Simulation summary

## BaCeCo2O6 in P4/mmm, at 4 GPa
optPBE-vdW results
remark: doubtful
total magnetic moment per atom: 0.02 μ_B/atom

## TiInBr6 in R-3
hybrid DFT (HSE06) results
elastic stiffness constant C33: 45.97 GPa
elastic stiffness constant C44: 19.43 GPa
Poisson's ratio νH in the Hill approximation: 0.180
vL (polycrystal): 2.898 km s⁻¹
shear sound speed (polycrystalline): 1.810 km s⁻¹
θD^el: 192.3 K

## LiScRhPt in F-43m
DFT (r2SCAN) results
atomic volume: 14.9 Å³/atom

## HfTa2Mn3 in I4/mmm, ordering with I4/mmm symmetry, 67% of pairs unlike
MS-PBEl results
remark: doubtful: it includes the strain energy of another functional's geometry
enthalpy of formation: -0.26 eV per atom